Computed values

ZrSnSe<sub>4</sub>, freestanding sheet, -1% in-plane biaxial strain; PET-OMat-S (machine-learned potential); ΔE vs. the undeformed cell 1.840 meV atom⁻¹; mean normal membrane stress (tension positive) -0.702 N/m
orthorhombic W<sub>2</sub>MoO<sub>9</sub> (Cmmm), +1.5% [010] uniaxial strain; PET-OMat-S (machine-learned potential); ΔE vs. the undeformed cell 3.440 meV atom⁻¹; uniaxial stress (+ tensile, − compressive) 4.771 GPa
monoclinic In<sub>2</sub>BrI (Cm), +1% biaxial strain parallel to (001); PET-OMAD-S (machine-learned potential); ΔE vs. the undeformed cell 0.540 meV atom⁻¹; average in-plane stress (tensile positive) 0.272 GPa
trigonal BaSr<sub>2</sub>O<sub>3</sub> (P-3m1), -1% [0001] uniaxial strain; RPBE; ΔE vs. the undeformed cell 0.711 meV atom⁻¹; uniaxial stress (+ tensile, − compressive) -1.184 GPa